DFT results

MgZn5Te6 (P3m1) by DFT-r2SCAN -> reciprocal of the direction-averaged inverse hole effective mass 0.303 m0
MgSb2F8 (C2/m) by HSE06+D3(BJ) (remark: doubtful) -> reciprocal of the direction-averaged inverse hole effective mass 2.910 m0